Simulation summary

Task: estimate the SevenNet-0 (machine-learned potential) result for tetragonal IrCo12Ga3 (space group P4/mmm, #123).
Answer: lowest optical phonon at the zone centre (negative if imaginary) 60.99 cm⁻¹

Task: estimate the GGA-PBEsol result for orthorhombic B6NP5 (space group Pmm2, #25).
Answer: lowest optical phonon at the zone centre (negative if imaginary) 202.5 cm⁻¹, onset of strong absorption (10 per μm) 3.434 eV, reflectance at 589 nm 28.86 %, refractive index at 589 nm 3.320, extinction coefficient at 589 nm 0.063 and refractive index at 193 nm 3.196

Task: estimate the SevenNet-l3i5 (machine-learned potential) result for tetragonal YFe2CoC (space group P4/mmm, #123).
Answer: lowest optical phonon at the zone centre (negative if imaginary) -93.16 cm⁻¹

Q: What does PET-OMAD-S (machine-learned potential) give for hexagonal BaPd2Si (space group P6_3/mmc, #194)?
A: The lowest optical phonon at the zone centre (negative if imaginary) is 32.50 cm⁻¹.

Q: What does GGA-PBEsol give for tetragonal Ti2MnPt2CuMg2 (space group P-4m2, #115)?
A: The lowest optical phonon at the zone centre (negative if imaginary) is 84.23 cm⁻¹.

Task: estimate the PET-OMat-S (machine-learned potential) result for hexagonal Cu2Co3In3 (space group P-62m, #189).
Answer: lowest optical phonon at the zone centre (negative if imaginary) -42.94 cm⁻¹

Q: What does GGA-PBEsol give for orthorhombic Sc4SbTe3 (space group Pmm2, #25)?
A: The lowest optical phonon at the zone centre (negative if imaginary) is 57.46 cm⁻¹.

Q: What does SevenNet-l3i5+D3(BJ) (machine-learned potential) give for triclinic C20H14N2O8 (space group P-1, #2)?
A: The lowest optical phonon at the zone centre (negative if imaginary) is 36.57 cm⁻¹.

Task: estimate the PET-MAD-S 1.6 (machine-learned potential) result for orthorhombic Li2AuTaSe2S2 (space group Fmm2, #42).
Answer: lowest optical phonon at the zone centre (negative if imaginary) 12.45 cm⁻¹

Task: estimate the MEAM (force field) result for rhombohedral Fe3Ni5 (space group R-3m, #166).
Answer: lowest optical phonon at the zone centre (negative if imaginary) 49.98 cm⁻¹

Q: What does PET-OMat-S (machine-learned potential) give for a two-dimensional structure of WMoS3Se (uniaxially strained in-plane by -1%, normal to a shortest lattice vector)?
A: The lowest optical phonon at the zone centre (negative if imaginary) is 124.4 cm⁻¹.

Task: estimate the r2SCAN+rVV10 result for CO2 (space group Cmce) (at 2 GPa).
Answer: lowest optical phonon at the zone centre (negative if imaginary) 84.82 cm⁻¹

Task: estimate the PET-OMAD-S+D3(BJ) (machine-learned potential) result for La2GeBr2 (space group R-3m).
Answer: lowest optical phonon at the zone centre (negative if imaginary) 59.16 cm⁻¹

Q: What does GGA-PBEsol give for hexagonal MgSiB4 (space group P6/mmm, #191)?
A: The lowest optical phonon at the zone centre (negative if imaginary) is 40.27 cm⁻¹.

Q: What does GGA-PBEsol give for trigonal CsKNaAs (space group P-3m1, #164)?
A: The lowest optical phonon at the zone centre (negative if imaginary) is 42.72 cm⁻¹.

Q: What does GGA-PBEsol give for MgPt4Zn3 (space group I4/mmm)?
A: The lowest optical phonon at the zone centre (negative if imaginary) is 77.77 cm⁻¹.

Task: estimate the PET-OMat-S (machine-learned potential) result for orthorhombic Rh3Co2 (space group Cmmm, #65).
Answer: lowest optical phonon at the zone centre (negative if imaginary) 112.1 cm⁻¹

Task: estimate the rev-vdW-DF2 result for trigonal ReSSe (space group P3m1, #156).
Answer: lowest optical phonon at the zone centre (negative if imaginary) 15.89 cm⁻¹

Task: estimate the Stillinger-Weber (force field) result for tetragonal ordered Hg0.2Cd0.8S (space group I-4, #82).
Answer: lowest optical phonon at the zone centre (negative if imaginary) 100.7 cm⁻¹

Q: What does MACE-MPA-0 (machine-learned potential) give for hexagonal PuIr3B2 (space group P6/mmm, #191) (biaxially strained by +2.4% in the (0001) plane, cell otherwise fixed)?
A: The lowest optical phonon at the zone centre (negative if imaginary) is 65.02 cm⁻¹.

Q: What does GGA-PBEsol give for monoclinic CoCu6Al7 (space group P2/m, #10)?
A: The lowest optical phonon at the zone centre (negative if imaginary) is 64.27 cm⁻¹.

Q: What does PET-OMat-S (machine-learned potential) give for monoclinic ScVMo4 (space group C2/m, #12)?
A: The lowest optical phonon at the zone centre (negative if imaginary) is 136.6 cm⁻¹.

Task: estimate the HSE result for tetragonal Ta2NbGa2 (space group P4/mbm, #127).
Answer: lowest optical phonon at the zone centre (negative if imaginary) 74.61 cm⁻¹

Task: estimate the HSE result for TiIr4Ge3 (space group I4/mmm).
Answer: lowest optical phonon at the zone centre (negative if imaginary) -101.0 cm⁻¹